At the SCAN level, neutral antisite B on the P sublattice (BP) in LaCo₂BP (I4mm) (25-atom host supercell, chemical potentials taken from the elemental phases) (remark: doubtful: it includes the strain energy of another functional's geometry) shows a defect formation energy of 1.67 eV.
At the DFT-PBEsol level, a neutral La-on-Ca antisite in CaLa2Te3 (P-3m1) (24-atom cell, from the pure elements) shows a defect formation energy of 0.13 eV.
According to DFT-PBEsol, the neutral Sr vacancy (VSr) (next to 4 Au and 8 Zn) in Sr₂AuZn₃ (Fmmm) (36-atom host supercell, chemical potentials taken from the elemental phases) has a defect formation energy of 2.91 eV.
At the r2SCAN+D3(BJ)-ATM level, the neutral Rh vacancy (VRh) (5-fold site) in BaRh₆Ge₄ (P-6m2) (33-atom host supercell, chemical potentials taken from the elemental phases) shows a defect formation energy of 1.98 eV.
At the rev-vdW-DF2 level, the neutral La vacancy (VLa) (10-fold site) in La₈Ge₅Bi (I-4) (28-atom host supercell, chemical potentials taken from the elemental phases) (remark: doubtful: it includes the strain energy of another functional's geometry) shows a defect formation energy of 2.65 eV.
At the AM05 level, the neutral La vacancy (VLa) in ordered LaNi₂Ge₀.₅Si₁.₅ (P-4m2) (30-atom host supercell, chemical potentials taken from the elemental phases) (remark: doubtful: it includes the strain energy of another functional's geometry) shows a defect formation energy of 4.91 eV.
At the DFT-PBEsol level, the neutral Sr vacancy (VSr) in BaSrPBr (R3m) (28-atom host supercell, chemical potentials taken from the elemental phases) shows a defect formation energy of 4.67 eV.
According to DFT (LDA), a neutral Sc vacancy in ScRhZn4 (F-43m) (24-atom cell, from the pure elements) has a defect formation energy of 5.13 eV.
According to WC, neutral antisite S on the Hg sublattice (SHg) (site 1 of 3) in ordered Hg₀.₅Zn₀.₅S (Pm) (24-atom host supercell, chemical potentials taken from the elemental phases) has a defect formation energy of 1.46 eV.
According to r2SCAN+rVV10, the neutral Sr vacancy (VSr) (site 1 of 2) in Sr₃GeSe₄ (Pmn2₁) (32-atom host supercell, chemical potentials taken from the elemental phases) (remark: doubtful: it includes the strain energy of another functional's geometry) has a defect formation energy of 5.17 eV.
At the DFT-HSE06 level, a neutral Ti interstitial in MgTi4O8 (I-4m2) (26-atom cell, from the pure elements) (remark: doubtful: it includes the strain energy of another functional's geometry) shows a defect formation energy of -0.81 eV.
At the DFT-PBEsol level, neutral antisite Ga on the Pt sublattice (GaPt) (site 1 of 4) in Ca₂Pt₇GaP₃ (I-4m2) (26-atom host supercell, chemical potentials taken from the elemental phases) shows a defect formation energy of 0.88 eV.
At the DFT-r2SCAN level, the neutral Fe vacancy (VFe) (site 1 of 3) in Mn₂Fe₃Ga₃ (Pmmm) (32-atom host supercell, chemical potentials taken from the elemental phases) shows a defect formation energy of 1.40 eV.
According to DFT-r2SCAN, a neutral As vacancy (site 2 of 3) in InGa4As5 (I-4m2) (30-atom cell, from the pure elements) has a defect formation energy of 3.62 eV.
According to DFT-r2SCAN, the neutral O vacancy (VO) (site 2 of 2) in ZnC₄H₄O₄ (C2) (52-atom host supercell, chemical potentials taken from the elemental phases) (remark: doubtful: the cell isn't fully relaxed) has a defect formation energy of 4.36 eV.
At the DFT-r2SCAN level, the neutral Mg vacancy (VMg) (next to 4 In and 4 Mg) in Ca₃Mg₃In₈ (C2/m) (28-atom host supercell, chemical potentials taken from the elemental phases) shows a defect formation energy of 0.78 eV.
At the MACE-MPA-0+D3(BJ) (machine-learned potential) level, neutral H in an interstitial position (Hᵢ) in ordered Ga₀.₂₅Al₀.₇₅N (I-42m) (40-atom host supercell, chemical potentials taken from the elemental phases) shows a defect formation energy of 1.46 eV.
According to DFT-r2SCAN, neutral antisite Pt on the Ir sublattice (PtIr) in IrPt₇ (Fm-3m) (iridium-rich, 32 atoms/cell) (remark: doubtful) has a defect formation energy of -0.56 eV.
At the DFT-PBEsol level, the neutral Pd vacancy (VPd) (site 1 of 5) in ZrPd₁₄Sn (P4/mmm) (32-atom host supercell, chemical potentials taken from the elemental phases) shows a defect formation energy of 1.72 eV.
At the DFT-HSE06 level, the neutral Nb vacancy (VNb) (site 2 of 3) in TaNb₅C₃ (R3) (36-atom host supercell, chemical potentials taken from the elemental phases) (remark: doubtful: it includes the strain energy of another functional's geometry) shows a defect formation energy of 5.80 eV.
According to DFT-PBEsol, neutral B in an interstitial position (Bᵢ) in Sc₂ZrPd₃ (P4/mmm) (24-atom host supercell, chemical potentials taken from the elemental phases) has a defect formation energy of -0.41 eV.
According to DFT (LDA), the neutral Zn vacancy (VZn) in Y₄ZnSe₃ (Pm-3m) (32-atom host supercell, chemical potentials taken from the elemental phases) (remark: doubtful: it includes the strain energy of another functional's geometry) has a defect formation energy of 1.23 eV.
According to r2SCAN+SOC, the neutral Pd vacancy (VPd) (site 1 of 2) in Ti₂WPd₃Ge₃ (Amm2) (36-atom host supercell, chemical potentials taken from the elemental phases) (remark: doubtful: it includes the strain energy of another functional's geometry) has a defect formation energy of 1.27 eV.
At the r2SCAN+D3(BJ) level, the neutral Hf vacancy (VHf) in HfSnTe₄ (Cmc2₁) (36-atom host supercell, chemical potentials taken from the elemental phases) shows a defect formation energy of 4.33 eV.
According to DFT-PBEsol, a neutral Pt vacancy (next to 2 Au and 10 Pt) in Pt8Au (I4/mmm) (27-atom cell, Pt-rich) has a defect formation energy of 0.87 eV.
At the DFT-HSE06 level, the neutral Pt vacancy (VPt) in Pt₂Pd₉Ag (P4/mmm) (24-atom host supercell, chemical potentials taken from the elemental phases) (remark: doubtful: it includes the strain energy of another functional's geometry) shows a defect formation energy of 1.32 eV.
According to r2SCAN+rVV10, neutral antisite Ni on the Pt sublattice (NiPt) in CoPtNi₂ (P4/mmm) (32-atom host supercell, chemical potentials taken from the elemental phases) (remark: doubtful: it includes the strain energy of another functional's geometry) has a defect formation energy of 0.69 eV.
At the DFT-HSE06 level, a neutral Rh vacancy in CuRh2O4 (Fd-3m) (28-atom cell, from the pure elements) (remark: doubtful: it includes the strain energy of another functional's geometry) shows a defect formation energy of 3.47 eV.
According to DFT-r2SCAN, a neutral Al vacancy (7-fold site) in CaFe2Al3 (Cmcm) (24-atom cell, from the pure elements) has a defect formation energy of 2.38 eV.
According to DFT-r2SCAN, a neutral Sr-on-Ba antisite in Ba2SrNBi (P4/mmm) (30-atom cell, from the pure elements) has a defect formation energy of -0.11 eV.
According to DFT-r2SCAN, the neutral Nb vacancy (VNb) (site 1 of 2) in ordered Ta₀.₂Nb₀.₈C (R-3m) (40-atom host supercell, chemical potentials taken from the elemental phases) has a defect formation energy of 4.43 eV.
According to SevenNet-l3i5 (machine-learned potential), neutral interstitial F (Fᵢ) in copper(II) hexafluorosilicate (P-1) (32-atom host supercell, chemical potentials taken from the elemental phases) has a defect formation energy of 1.07 eV.